DFT results

Q: What does r2SCAN give for SrPb2O3 (P213)?
A: The effective hole mass m$_h$* along the direction of largest mass is 0.32 mₑ, the VB1–VB2 splitting at the VBM is 1.00 eV, the smallest splitting between the lowest and next conduction bands near the conduction band minimum is 0.00 eV, the minimum splitting between the top two valence bands near the VBM is 0.88 eV, the splitting between the spin-up and spin-down conduction band minima is 0.00 eV and the abs(E$_v$↑ − E$_v$↓) is 0.00 eV.

Task: estimate the r2SCAN+rVV10 result for MnGe$_3$Se$_4$ (No. 160).
Answer: effective hole mass m$_h$* along the direction of largest mass 0.13 mₑ, VB1–VB2 splitting at the VBM 0.00 eV, smallest splitting between the lowest and next conduction bands near the conduction band minimum 0.00 eV and minimum splitting between the top two valence bands near the VBM 0.00 eV

Task: estimate the r2SCAN+rVV10 result for ThPbI$_6$ (No. 163).
Answer: effective hole mass m$_h$* along the direction of largest mass 0.73 mₑ, VB1–VB2 splitting at the VBM 0.32 eV, smallest splitting between the lowest and next conduction bands near the conduction band minimum 0.11 eV, minimum splitting between the top two valence bands near the VBM 0.21 eV and limited DOS effective mass of electrons 2.12 mₑ

Q: What does r2SCAN+rVV10 give for thallium oxychloride (TlOCl) (No. 166)?
A: The effective hole mass m$_h$* along the direction of largest mass is 5.35 mₑ, the VB1–VB2 splitting at the VBM is 0.12 eV, the smallest splitting between the lowest and next conduction bands near the conduction band minimum is 2.08 eV, the minimum splitting between the top two valence bands near the VBM is 0.00 eV and the mean in-plane effective mass of electrons m$_e$* is 0.21 mₑ.

Q: What does r2SCAN+rVV10 give for KCrSnS4 (Pm) (remark: or more)?
A: The effective hole mass m$_h$* along the direction of largest mass is 50 mₑ.

Q: What does r2SCAN give for TcAlGe (C2/m) (remark: or more)?
A: The effective hole mass m$_h$* along the direction of largest mass is 50 mₑ.

Task: estimate the r2SCAN+rVV10 result for SnCsI$_2$Cl (No. 62).
Answer: effective hole mass m$_h$* along the direction of largest mass 4.73 mₑ, VB1–VB2 splitting at the VBM 0.09 eV, smallest splitting between the lowest and next conduction bands near the conduction band minimum 0.00 eV, minimum splitting between the top two valence bands near the VBM 0.00 eV, splitting between the spin-up and spin-down conduction band minima 0.00 eV and abs(E$_v$↑ − E$_v$↓) 0.00 eV

Task: estimate the r2SCAN result for hexagonal lanthanum oxide.
Answer: effective hole mass m$_h$* along the direction of largest mass 4.37 mₑ, VB1–VB2 splitting at the VBM 0.37 eV, smallest splitting between the lowest and next conduction bands near the conduction band minimum 0.80 eV, minimum splitting between the top two valence bands near the VBM 0.08 eV, splitting between the spin-up and spin-down conduction band minima 0.00 eV and abs(E$_v$↑ − E$_v$↓) 0.00 eV

Task: estimate the a calculation of effective masses (r2SCAN on HSE06's structure, without spin-orbit coupling) result for cassiterite (tin dioxide).
Answer: effective hole mass m$_h$* along the direction of largest mass 1.94 mₑ, VB1–VB2 splitting at the VBM 0.78 eV, smallest splitting between the lowest and next conduction bands near the conduction band minimum 4.89 eV, minimum splitting between the top two valence bands near the VBM 0.64 eV, splitting between the spin-up and spin-down conduction band minima 0.00 eV and abs(E$_v$↑ − E$_v$↓) 0.00 eV

Task: estimate the r2SCAN result for ilmenite-type magnesium metastannate (No. 148).
Answer: effective hole mass m$_h$* along the direction of largest mass 3.30 mₑ, VB1–VB2 splitting at the VBM 0.17 eV, smallest splitting between the lowest and next conduction bands near the conduction band minimum 3.20 eV and minimum splitting between the top two valence bands near the VBM 0.00 eV

Task: estimate the r2SCAN result for AuScO2 (R-3m).
Answer: effective hole mass m$_h$* along the direction of largest mass 1.70 mₑ, VB1–VB2 splitting at the VBM 1.47 eV, smallest splitting between the lowest and next conduction bands near the conduction band minimum 1.18 eV, minimum splitting between the top two valence bands near the VBM 1.37 eV, splitting between the spin-up and spin-down conduction band minima 0.00 eV and abs(E$_v$↑ − E$_v$↓) 0.00 eV

Q: What does r2SCAN give for tellurium disulfide (TeS$_2$) (No. 164)?
A: The effective hole mass m$_h$* along the direction of largest mass is 1.06 mₑ, the VB1–VB2 splitting at the VBM is 1.51 eV, the smallest splitting between the lowest and next conduction bands near the conduction band minimum is 0.94 eV, the minimum splitting between the top two valence bands near the VBM is 1.15 eV and the p-type N$_v$*K* is 4.3.